Calculated properties

| crystal | symmetry | case | method | remark | result |
|---|---|---|---|---|---|
| initially bare Au(111), after adsorbing 6.9 F per nm² | - | 0.87 nm² cell | r²SCAN+rVV10 | a rebuilt layer, which a real surface needn't reach | mean Bader charge before modification of surface Au bonded to 1 F of the added atoms -0.03 e; avg. Bader partial charge, surface Au carrying 1 added F, after modification 0.24 e; ⟨d(Au–Au)⟩ of the intact back bonds before modification for surface Au bonded to 1 of the added F atoms 2.907 Å; ⟨d(Au–Au)⟩ of the intact back bonds after modification for surface Au bonded to 1 of the added F atoms 2.880 Å |
| S diffusion along the coincidence interface of Cu(111) with Si-terminated 3C-SiC(111) | - | 13:9 coincidence cell, rotation angle 13.9°, SiC strained by -1.4% and -1.4% | RPBE | the same calculation in r2SCAN missed its lab check; an idealized interface | S_Cu–V_Cu pair migration barrier along [1̄01] 1.18 eV; S_Cu–V_Cu pair migration barrier along [12̄1] 1.18 eV |
| hydroxylated anatase TiO₂(001) with 4.7 terminal OH/nm² | - | reaction O-H* + Zr(NMe2)4 → O-Zr(NMe2)3* + HNMe2 (first ligand exchange), 1.28 nm² slab cell | ωB97M-V//r²SCAN+rVV10 | not checked against measurements; other bonds change too | reaction energy with both reactants and products at infinite separation -2.88 eV; reaction energy ΔE, separated reactants → adsorbed products (before desorption) -3.86 eV; desorption energy of the gas-phase product 0.98 eV |
| gaseous Bi(OtBu) | - | name: (tert-butoxo)bismuth | G0W0@ωB97X-D3(BJ)//ωB97X-D3(BJ) | not checked against measurements | electron binding energy of occupied level 7, numbered downward from the highest with degenerate levels taken together 12.6 eV; electron binding energy of occupied level 8, numbered downward from the highest with degenerate levels taken together 13.1 eV; electron binding energy of occupied level 9, numbered downward from the highest with degenerate levels taken together 13.9 eV; electron binding energy of occupied level 10, numbered downward from the highest with degenerate levels taken together 15.2 eV; electron binding energy of occupied level 11, numbered downward from the highest with degenerate levels taken together 15.4 eV; electron binding energy of occupied level 12, numbered downward from the highest with degenerate levels taken together 16.8 eV |
| reaction SiI* → I* + Si* on Si/Ti-terminated Ti5Si3(0001) | - | - | rev-vdW-DF2 | this method missed its lab check; the program warned about an electronic state; the saddle is mainly another motion than the bond's breaking | ETS − EIS, with the adsorbed reactant as initial state 0.54 eV |
| polar Pca2₁ phase of ZrO₂ with 3.12 cat.% Ga and 3.12 cat.% V | - | zero external stress, random alloy modelled by one Zr₃₀GaVO₆₄ SQS | r²SCAN | - | orientationally averaged static dielectric constant, clamped cell 29.1; long-axis (a) static dielectric constant, strain-clamped 23.0; ε22^S (static) 31.4; static dielectric constant along the polar c axis at fixed strain 33.0 |
| O_i near the a-HfO₂/1L-WSe₂ interface | - | 0.1 Å into the monolayer WSe2 from interface 1, bonded to 1 Hf + 1 Se at charge 0, bonded to 3 Hf at charge -2 | HSE06+D3(BJ) | one site in one model; a metastable level; includes a wider rearrangement of the stack; not converged with the cell's size; this method missed its lab check | thermodynamic charge transition level ε(0/-1) relative to the valence band maximum of monolayer WSe₂ 0.73 eV; depth of the (0/-1) trap level below the conduction band edge of monolayer WSe₂ 1.02 eV; thermodynamic transition level ε(0/-1) relative to the valence band maximum of amorphous HfO₂ 3.09 eV; trap depth below the conduction band of amorphous HfO₂, 0/-1 transition 2.46 eV |
| bare Ge(100), with buckled dimers (p(2×2)) | - | C atom (bonded to 3 H and Al; one of 2 alike) of intact adsorbed AlMe2Cl, coverage 0.78 per nm² | PBEsol ΔSCF on r²SCAN+rVV10 geometries | its lab check passed, but had no case like this; at best metastable, as a reacted form is lower | C 1s BE (vs. E_vac of the adsorbate-free surface, one-point calibration to experiment) 288.14 eV |
| GaP (110) surface, otherwise clean | - | reaction AsHC(CH3)3* → AsH* + H* + CH2C(CH3)2(g) (β-hydride elimination; the group's β H atom goes to a surface P atom that is bonded to its site) at two bonded surface atoms (Ga-AsHC(CH3)3 and P-H), 1.25 nm² slab cell | r²SCAN+rVV10 | - | bond distance of the new H-P bond in the product state 1.42 Å |
| perovskite BaTiO₃ with 1 K on the Ba site and 1 Ta on the Ti site in 8 formula units | - | one quasi-random cell, stress-free, space group Cm, pseudocubic axes a ≤ b ≤ c, single domain at 0 K and fixed strain | LDA | the same calculation in r2SCAN+rVV10 missed its lab check; the cell is polar, so this may be a frozen ferroelectric's response | average static dielectric constant 69.4; total (electronic + ionic) dielectric constant along a 71.4; static dielectric tensor component εbb 71.4; total (ionic + electronic) dielectric constant in the c direction 65.3 |
| N_O defect near the interface between amorphous HfO₂ and the amorphous In₃GaZn₂O₈ beneath it | - | d = 0.5 Å from interface 1 into a-In₃GaZn₂O₈, first shell 1 Ga / 1 Hf / 1 Zn | HSE06 | one site in one model; a metastable level; the glass itself may hold the carrier; includes a wider rearrangement of the stack; not converged with the cell's size; its depth differs with its charge; this method missed its lab check | thermodynamic transition level ε(+4/+3) relative to the valence band maximum of amorphous HfO₂ 1.87 eV; trap depth below the conduction band of amorphous HfO₂, +4/+3 transition 3.69 eV |
| monoclinic hafnia | - | Er_Hf, defect charge -1, conc. 1E20 cm-3, temp. 300 K, relaxation-time approx., w/o free-carrier scattering | r²SCAN + T-matrix and Boltzmann transport | this method missed its lab check on dopants that give free carriers; the defect's scattering is probably a little low; the host's anharmonic force constants fit less well than usual | frequency up to which the spectral thermal conductivity integrates to 50% of κ_lat 2.3 THz; phonon mean free path at 50% cumulative thermal conductivity 41 nm |
| α-cristobalite SiO2(101) with 4.9 single silanols per nm² | - | band of the antisymmetric C-H stretch of CH3 bonded to In (4 modes per cell) at the reacting site after the step O-SiMe3* + InMe3 → O-InMe2* + SiMe4 (earlier: SiMe3(NMe2) binds at O-H and loses NMe2 as HNMe2), 1.6 nm² cell | rev-vdW-DF2 | the product may have lower forms | mean bond distance of the stretching bonds 1.099 Å |
| a proton bound to O at the 180° domain wall on (110) in tetragonal PbTiO3 | - | with a and b clamped to SrTiO3, charge +1, defect at (0.5, 0.5, 0) of the non-polar parent's cell, one defect per 91 Å² of wall | HSE06 on r²SCAN+rVV10 geometries | not checked against measurements; uncorrected for its images' field, which can attract the wall; may not be converged with the cell's length | domain-wall step barrier through the defect, easier direction 0.080 eV; domain-wall step barrier through the defect, harder direction 0.082 eV; overall barrier to wall passage through the defect, lower-barrier direction 0.615 eV; maximum cumulative energy rise as the domain wall passes the defect, harder direction 0.615 eV |
| cristobalite-like germanium diselenide | I4̄2d | Te_Se, Δμi = 0 for all elements, relative to the elemental phases | r²SCAN+rVV10 with HSE06 band edges | not checked against measurements | formation energy (EF = Eg/2) 0.53 eV; defect charge state q (EF at midgap) 0.00 e |
| stibnite antimony sulfide | - | Sn_Sb, 4c Wyckoff site, 5 S neighbors, mean distance 2.70 Å | DD-RSH-CAM | this method missed its lab check | trap level Et − Ev (+/-) 0.66 eV; trap depth Ec − Et (+/-) 1.16 eV |